crystal, case, method, remark, result
bare β-Ga2O3(010), "ordered monolayer of the alcohol C4H10O (R-OH → RO* + H*, R = butyl, H* on a surface anion)", rev-vdW-DF2, "not checked against measurements; the uncoated surface has a lower, rebuilt form; a small difference, which magnifies errors; at one density or more, includes a rearrangement of the surface", reaction energy per additional molecule as coverage goes from 1.46 to 2.91 nm⁻² (negative if favourable) -1.7 eV; reaction energy per additional molecule as coverage goes from 2.91 to 4.37 nm⁻² (negative if favourable) -1.7 eV
bare monoclinic HfO2(001), "ordered monolayer of the phosphonic acid C7H9O3P (R-PO(OH)2 → RPO3H* + H*, R = benzyl, H* on a surface anion)", r2SCAN+rVV10 on rev-vdW-DF2 geometries, "not checked against measurements; the surface may rebuild to a lower form; a small difference, which magnifies errors; at one density or more, includes a rearrangement of the surface; at one density or more, protons moved, so the layer isn't quite the equation's product", reaction energy per additional molecule as coverage goes from 2.53 to 3.79 nm⁻² (negative if favourable) -2.9 eV
adsorbate-free rutile-type TiO2(110), "ordered monolayer of the thiol C10H5F17S (R-SH → RS* + H*, R = 1H,1H,2H,2H-perfluorodecyl, H* on a surface anion)", BEEF-vdW on rev-vdW-DF2 geometries, "not checked against measurements; sensitive to the slab's thickness; a small difference, which magnifies errors", reaction energy per additional molecule as coverage goes from 2.09 to 2.61 nm⁻² (negative if favourable) -0.7 eV
adsorbate-free rutile-type GeO2(110), "ordered monolayer of the amine C8H19N (R-NH2 → RNH2*, R = octyl)", rev-vdW-DF2, "not checked against measurements; sensitive to the slab's thickness; a small difference, which magnifies errors", reaction energy per additional molecule as coverage goes from 2.80 to 3.74 nm⁻² (negative if favourable) -1.3 eV